Calculated properties

Within PET-MAD-S 1.6 (machine-learned potential), CaNbP (P4/nmm) is found to have a c<sub>44</sub> of 62.26 GPa and a Poisson's ratio (Voigt–Reuss–Hill average) of 0.309. Within DFT (LDA), Al<sub>2</sub>AsInSb<sub>2</sub> (P3m1) is found to have a c<sub>44</sub> of 25.00 GPa, a Poisson's ratio (Voigt–Reuss–Hill average) of 0.289, a H<sub>V</sub> (empirical estimate) of 4.155 GPa, a polycrystalline longitudinal elastic wave velocity v<sub>l</sub> of 4.403 km s⁻¹, a polycrystalline shear wave velocity of 2.400 km s⁻¹ and a Debye temperature from elastic constants of 261.8 K. CuLiS (P-6m2) was studied in DFT-PBEsol, where its c<sub>44</sub> equals 1.72 GPa and its Poisson's ratio (Voigt–Reuss–Hill average) equals 0.415. Within DFT-PBEsol, HfAuIn (F-43m) is found to have a c<sub>44</sub> of 69.00 GPa, a Poisson's ratio (Voigt–Reuss–Hill average) of 0.301, a polycrystalline longitudinal elastic wave velocity v<sub>l</sub> of 4.039 km s⁻¹, a polycrystalline shear wave velocity of 2.155 km s⁻¹ and a Debye temperature from elastic constants of 256.7 K. CaNNiP (P4/nmm) was studied in MACE-MPA-0 (machine-learned potential), where its c<sub>44</sub> equals 77.16 GPa, its Poisson's ratio (Voigt–Reuss–Hill average) equals 0.255, its polycrystalline longitudinal elastic wave velocity v<sub>l</sub> equals 6.860 km s⁻¹, its polycrystalline shear wave velocity equals 3.932 km s⁻¹ and its Debye temperature from elastic constants equals 542.8 K. PPdTi (P-62m) was studied in PET-OMat-S (machine-learned potential), where its c<sub>44</sub> equals 84.82 GPa, its Poisson's ratio (Voigt–Reuss–Hill average) equals 0.334, its polycrystalline longitudinal elastic wave velocity v<sub>l</sub> equals 5.790 km s⁻¹, its polycrystalline shear wave velocity equals 2.893 km s⁻¹ and its Debye temperature from elastic constants equals 395.8 K. AlIrLiZr (F-43m) was studied in DFT-PBEsol, where its c<sub>44</sub> equals 83.21 GPa, its Poisson's ratio (Voigt–Reuss–Hill average) equals 0.302, its polycrystalline longitudinal elastic wave velocity v<sub>l</sub> equals 5.241 km s⁻¹, its polycrystalline shear wave velocity equals 2.792 km s⁻¹ and its Debye temperature from elastic constants equals 373.6 K. Within PET-OMat-S (machine-learned potential), HgRhZr<sub>2</sub> (P4/mmm) (remark: doubtful: the cell is unstable against strain in DFT) is found to have a c<sub>44</sub> of 46.18 GPa and a Poisson's ratio (Voigt–Reuss–Hill average) of 0.404. Within PET-OMAD-S (machine-learned potential), PdRh<sub>2</sub>Zr (P4/mmm) is found to have a c<sub>44</sub> of 121.8 GPa, a Poisson's ratio (Voigt–Reuss–Hill average) of 0.291, a polycrystalline longitudinal elastic wave velocity v<sub>l</sub> of 5.480 km s⁻¹, a polycrystalline shear wave velocity of 2.976 km s⁻¹ and a Debye temperature from elastic constants of 400.3 K. MgGeN2 (P3m1) was studied in PET-OMAD-S (machine-learned potential), where its c<sub>44</sub> equals 48.55 GPa, its Poisson's ratio (Voigt–Reuss–Hill average) equals 0.294, its polycrystalline longitudinal elastic wave velocity v<sub>l</sub> equals 7.176 km s⁻¹, its polycrystalline shear wave velocity equals 3.876 km s⁻¹ and its Debye temperature from elastic constants equals 562.8 K. AuRh<sub>2</sub>Ti<sub>3</sub> (P4/mmm) was studied in PET-OMat-S (machine-learned potential), where its c<sub>44</sub> equals 63.34 GPa, its Poisson's ratio (Voigt–Reuss–Hill average) equals 0.355, its polycrystalline longitudinal elastic wave velocity v<sub>l</sub> equals 4.849 km s⁻¹, its polycrystalline shear wave velocity equals 2.298 km s⁻¹ and its Debye temperature from elastic constants equals 307.5 K. B7N5As2 (I-4m2) was studied in MACE-MPA-0 (machine-learned potential) (remark: doubtful: it relaxed to a cell whose proportions differ from the given one's by over 8%), where its c<sub>44</sub> equals 211.9 GPa, its Poisson's ratio (Voigt–Reuss–Hill average) equals 0.230, its H<sub>V</sub> (empirical estimate) equals 27.70 GPa, its polycrystalline longitudinal elastic wave velocity v<sub>l</sub> equals 10.69 km s⁻¹, its polycrystalline shear wave velocity equals 6.330 km s⁻¹ and its Debye temperature from elastic constants equals 1059 K. V2CGa (R-3m) was studied in SevenNet-0 (machine-learned potential), where its c<sub>44</sub> equals 49.35 GPa, its Poisson's ratio (Voigt–Reuss–Hill average) equals 0.366, its polycrystalline longitudinal elastic wave velocity v<sub>l</sub> equals 6.080 km s⁻¹, its polycrystalline shear wave velocity equals 2.797 km s⁻¹ and its Debye temperature from elastic constants equals 408.8 K. CuGaHg<sub>2</sub>Se<sub>4</sub> (I-42m) was studied in DFT-PBEsol, where its c<sub>44</sub> equals 28.60 GPa, its Poisson's ratio (Voigt–Reuss–Hill average) equals 0.348, its polycrystalline longitudinal elastic wave velocity v<sub>l</sub> equals 3.501 km s⁻¹, its polycrystalline shear wave velocity equals 1.691 km s⁻¹ and its Debye temperature from elastic constants equals 193.7 K. Within PET-OMat-S (machine-learned potential), Si<sub>4</sub>Ta<sub>3</sub> (I4/mmm) is found to have a c<sub>44</sub> of 118.0 GPa, a Poisson's ratio (Voigt–Reuss–Hill average) of 0.262, a polycrystalline longitudinal elastic wave velocity v<sub>l</sub> of 5.494 km s⁻¹, a polycrystalline shear wave velocity of 3.122 km s⁻¹ and a Debye temperature from elastic constants of 415.6 K. GaInLi<sub>2</sub>Te<sub>4</sub> (I-42m) was studied in MACE-MPA-0 (machine-learned potential), where its c<sub>44</sub> equals 15.64 GPa, its Poisson's ratio (Voigt–Reuss–Hill average) equals 0.313, its polycrystalline longitudinal elastic wave velocity v<sub>l</sub> equals 3.054 km s⁻¹, its polycrystalline shear wave velocity equals 1.593 km s⁻¹ and its Debye temperature from elastic constants equals 167.4 K. Within MACE-MPA-0 (machine-learned potential), MgScTi (P4/nmm) is found to have a c<sub>44</sub> of 47.50 GPa, a Poisson's ratio (Voigt–Reuss–Hill average) of 0.285, a polycrystalline longitudinal elastic wave velocity v<sub>l</sub> of 5.184 km s⁻¹, a polycrystalline shear wave velocity of 2.841 km s⁻¹ and a Debye temperature from elastic constants of 340.4 K. Within SevenNet-0 (machine-learned potential), CuPdPtTa (I-4m2) is found to have a c<sub>44</sub> of 60.38 GPa, a Poisson's ratio (Voigt–Reuss–Hill average) of 0.407, a polycrystalline longitudinal elastic wave velocity v<sub>l</sub> of 4.332 km s⁻¹, a polycrystalline shear wave velocity of 1.713 km s⁻¹ and a Debye temperature from elastic constants of 233.9 K. Cd3Hg2SSe4 (R3m) was studied in Stillinger-Weber (force field), where its c<sub>44</sub> equals 24.08 GPa, its Poisson's ratio (Voigt–Reuss–Hill average) equals 0.287, its polycrystalline longitudinal elastic wave velocity v<sub>l</sub> equals 3.693 km s⁻¹, its polycrystalline shear wave velocity equals 2.019 km s⁻¹ and its Debye temperature from elastic constants equals 222.7 K. NaLi3Se2 (P-4m2) was studied in PET-MAD-S 1.6+D3(BJ) (machine-learned potential), where its c<sub>44</sub> equals 17.33 GPa, its Poisson's ratio (Voigt–Reuss–Hill average) equals 0.252, its polycrystalline longitudinal elastic wave velocity v<sub>l</sub> equals 4.596 km s⁻¹, its polycrystalline shear wave velocity equals 2.648 km s⁻¹ and its Debye temperature from elastic constants equals 325.7 K. Ni<sub>2</sub>Ta<sub>3</sub> (I4/mmm) was studied in PET-OMat-S (machine-learned potential), where its c<sub>44</sub> equals 82.74 GPa and its Poisson's ratio (Voigt–Reuss–Hill average) equals 0.398. Within DFT-PBEsol, NbRuBi (F-43m) is found to have a c<sub>44</sub> of 43.79 GPa, a Poisson's ratio (Voigt–Reuss–Hill average) of 0.361, a polycrystalline longitudinal elastic wave velocity v<sub>l</sub> of 4.618 km s⁻¹, a polycrystalline shear wave velocity of 2.155 km s⁻¹ and a Debye temperature from elastic constants of 265.1 K. Within MACE-MPA-0 (machine-learned potential), Be<sub>2</sub>Cd<sub>2</sub>HgS<sub>5</sub> (R3m) is found to have a c<sub>44</sub> of 15.57 GPa, a Poisson's ratio (Voigt–Reuss–Hill average) of 0.356, a polycrystalline longitudinal elastic wave velocity v<sub>l</sub> of 4.255 km s⁻¹, a polycrystalline shear wave velocity of 2.011 km s⁻¹ and a Debye temperature from elastic constants of 242.5 K. MnNNi<sub>2</sub>Pt (P4/mmm) was studied in DFT (r2SCAN) (remark: doubtful), where its c<sub>44</sub> equals 80.69 GPa, its Poisson's ratio (Voigt–Reuss–Hill average) equals 0.312, its polycrystalline longitudinal elastic wave velocity v<sub>l</sub> equals 5.370 km s⁻¹, its polycrystalline shear wave velocity equals 2.805 km s⁻¹ and its Debye temperature from elastic constants equals 417.0 K.